Computed values

Ag2BiScSe4 (space group P2/m), electrons; r2SCAN + spin-orbit coupling (remark: The undoped crystal's own electrons and holes change the coefficient by 10 μV/K or more up to 10¹⁸ per cm³ at 600 K and up to 10¹⁹ at 900 K, and the second set's often at heavier doping and lower temperature too. Those values hang on the gap, and on giving electrons and holes the same relaxation time. r2SCAN usually makes a gap too narrow. HSE06 gives these bands a gap of 0.70 eV); Seebeck coefficient at 300 K and a carrier concentration of 1e+18 cm⁻³ -410 uV/K; Seebeck coefficient at 300 K and a carrier concentration of 1e+19 cm⁻³ -241 uV/K; Seebeck coefficient at 300 K and a carrier concentration of 1e+20 cm⁻³ -138 uV/K; Seebeck coefficient at 300 K and a carrier concentration of 1e+21 cm⁻³ -43 uV/K
rock-salt erbium antimonide, holes in the valence band; r2SCAN + spin-orbit coupling (remark: The undoped crystal's own electrons and holes change the coefficient by 10 μV/K or more up to 10²¹ per cm³ at 300 K, up to 10²¹ at 600 K and up to 10²¹ at 900 K, and the second set's often at heavier doping and lower temperature too. Those values, of which some even have their sign reversed, hang on the overlap, and on giving electrons and holes the same relaxation time. r2SCAN can close a real gap. In the DFT code and without spin-orbit coupling, HSE06 gives these bands no gap); Seebeck coefficient at 300 K and a carrier concentration of 1e+18 cm⁻³ -7 uV/K; Seebeck coefficient at 300 K and a carrier concentration of 1e+19 cm⁻³ -7 uV/K; Seebeck coefficient at 300 K and a carrier concentration of 1e+20 cm⁻³ -6 uV/K; Seebeck coefficient at 300 K and a carrier concentration of 1e+21 cm⁻³ 2 uV/K
KTlO2 (space group R-3m), free carriers (electrons); r2SCAN + spin-orbit coupling; Seebeck coefficient at 300 K and a carrier concentration of 1e+18 cm⁻³ -351 uV/K; Seebeck coefficient at 300 K and a carrier concentration of 1e+19 cm⁻³ -167 uV/K; Seebeck coefficient at 300 K and a carrier concentration of 1e+20 cm⁻³ -48 uV/K
BiAlTeO6 (space group P-31c), holes in the valence band; HSE06 + spin-orbit coupling; Seebeck coefficient at 300 K and a carrier concentration of 1e+18 cm⁻³ 489 uV/K; Seebeck coefficient at 300 K and a carrier concentration of 1e+19 cm⁻³ 294 uV/K; Seebeck coefficient at 300 K and a carrier concentration of 1e+20 cm⁻³ 121 uV/K; Seebeck coefficient at 300 K and a carrier concentration of 1e+21 cm⁻³ 52 uV/K
AgBiMo2O8 (space group I-4m2), electrons; r2SCAN + spin-orbit coupling; Seebeck coefficient at 300 K and a carrier concentration of 1e+18 cm⁻³ -625 uV/K; Seebeck coefficient at 300 K and a carrier concentration of 1e+19 cm⁻³ -427 uV/K; Seebeck coefficient at 300 K and a carrier concentration of 1e+20 cm⁻³ -239 uV/K; Seebeck coefficient at 300 K and a carrier concentration of 1e+21 cm⁻³ -90 uV/K
Sr2BiSbO6 (space group C2/m), holes in the valence band; r2SCAN + spin-orbit coupling; Seebeck coefficient at 300 K and a carrier concentration of 1e+18 cm⁻³ 618 uV/K; Seebeck coefficient at 300 K and a carrier concentration of 1e+19 cm⁻³ 420 uV/K; Seebeck coefficient at 300 K and a carrier concentration of 1e+20 cm⁻³ 226 uV/K; Seebeck coefficient at 300 K and a carrier concentration of 1e+21 cm⁻³ 62 uV/K
Zn2SnGeN4 (space group Pmn21), electrons; r2SCAN + spin-orbit coupling; Seebeck coefficient at 300 K and a carrier concentration of 1e+18 cm⁻³ -242 uV/K; Seebeck coefficient at 300 K and a carrier concentration of 1e+19 cm⁻³ -88 uV/K; Seebeck coefficient at 300 K and a carrier concentration of 1e+20 cm⁻³ -25 uV/K
Ga2AlN3 (space group Imm2), free carriers (electrons); HSE06 + spin-orbit coupling; Seebeck coefficient at 300 K and a carrier concentration of 1e+18 cm⁻³ -311 uV/K; Seebeck coefficient at 300 K and a carrier concentration of 1e+19 cm⁻³ -133 uV/K; Seebeck coefficient at 300 K and a carrier concentration of 1e+20 cm⁻³ -35 uV/K